Simulation summary

Formula, Space group, System, Functional, ΔE_f [eV/atom]
Nb3Ti2Mo2, R-3m, -, DFT (PBEsol), -0.07
tetragonal PbAlAg2La, P4/mmm, "m/n superlattice, m = 2, n = 2", PET-OMat-S (machine-learned potential), -0.30